Computed values

TiGa4C4 (P-3m1, #164) by GGA-PBEsol => E_form 0.24 eV atom⁻¹
Pb16Ti15WO48 (I4mm, #107) by r²SCAN => E_form -2.49 eV atom⁻¹
Gd7GaMo12O48 (Cm, #8) by r²SCAN => E_form -2.60 eV atom⁻¹
chalcopyrite MgGeP2 by r²SCAN => E_form -0.40 eV atom⁻¹
Hf2MoO6 (P-1, #2) by r²SCAN+U => E_form -3.21 eV atom⁻¹
BaThCl6 (P-6) by r²SCAN+rVV10 => E_form -2.75 eV atom⁻¹
LiTa6O15 (Pmc21) by HSE => E_form -2.81 eV atom⁻¹
Y2Zr2N3 (R-3m, #166) by r²SCAN => E_form -1.61 eV atom⁻¹
PbCd23Be6Se30 (P1, #1) by HSEsol => E_form -0.74 eV atom⁻¹
La2IrGa (P2_1/m, #11) by r²SCAN => E_form -0.74 eV atom⁻¹
Cs2PdAs2 (Cmcm, #63) by r²SCANh => E_form -0.68 eV atom⁻¹
Pt4GaSi3 (Pm, #6) by r²SCAN => E_form -0.74 eV atom⁻¹